{"compound": "InHg2AgS4", "space_group": "I-42m", "system": "+1% uniaxial strain along [001]", "method": "SOGGA", "volume per atom [Å³/atom]": 24.4}
{"compound": "aluminium niobate (AlNbO4)", "space_group": "I-4m2", "method": "HSE", "volume per atom [Å³/atom]": 11.3}
{"compound": "AlNi2Pt", "space_group": "I-4m2", "method": "r²SCAN", "remark": "doubtful; without LO-TO splitting", "ω_max(Γ) [cm^-1]": 316}
{"compound": "Cd2HgSSe2", "space_group": "P3m1", "method": "r²SCAN", "volume per atom [Å³/atom]": 22.4}
{"compound": "PdAg", "space_group": "P4/nmm", "system": "2 + 2 superlattice", "method": "GGA-PBEsol", "DOS near EF (about ±0.4 eV) [states/eV per atom]": 0.773, "intraband plasma frequency ωp (isotropic average) [eV]": 6.136, "ħω_p,ab [eV]": 6.361, "c-axis Drude plasma frequency [eV]": 5.658, "orientationally averaged ρλ figure of merit [10⁻¹⁶ Ω m²]": 9.286, "ρλ perpendicular to the c-axis [10⁻¹⁶ Ω m²]": 8.212}
{"compound": "B2 CoGa", "space_group": "Pm-3m", "system": "at 6 GPa", "method": "LDA", "theoretical Eg [eV]": 0.00}
{"compound": "zirconium monotelluride (ZrTe)", "space_group": "P-6m2", "system": "+1.5% uniaxial strain along [11-20]", "method": "CHGNet 0.3.0 (machine-learned potential)", "remark": "doubtful: it relaxed to a cell whose proportions differ from the given one's by over 8%", "E_strain [meV atom⁻¹]": 0.994, "σ (uniaxial, tension positive) [GPa]": 0.807}
{"compound": "GaMg2", "space_group": "P4/nmm", "method": "HSE", "DOS near EF (about ±0.2 eV) [states/eV per atom]": 0.313}
{"compound": "Bi2BaO4", "space_group": "C2/m", "system": "at 1.5 GPa", "method": "MACE-MPA-0+D3(BJ) (machine-learned potential)", "lowest zone-centre optic mode frequency (negative when imaginary) [cm^-1]": 41.47}
{"compound": "AlInSi2S6", "space_group": "Cm", "method": "HSE06+D3(BJ)", "theoretical Eg [eV]": 1.85}
{"compound": "TaNbW6", "space_group": "P4/mmm", "method": "PET-OMat-S (machine-learned potential)", "lowest zone-centre optic mode frequency (negative when imaginary) [cm^-1]": 127.0}
{"compound": "Ir2BaSb2", "space_group": "I4/mmm", "method": "LDA", "volume per atom [Å³/atom]": 23.7}